Computed values

RPBE + dilute-defect thermodynamics run on Rh2Si (No. 62), 0.2 at% Si above stoichiometry (remark: the same calculation in r2SCAN missed its lab check on diffusion in compounds; a lower path may exist) finished: c-axis effective activation energy for diffusion mediated by Si vacancies at 300 °C, E_f + Em = 5.95 eV, Arrhenius activation energy of Dc for the Rh antisite-vacancy pair at 300 °C, including defect formation and migration = 9.47 eV, effective diffusion activation energy parallel to c at 300 °C, divacancy mechanism, including formation and migration terms = 4.61 eV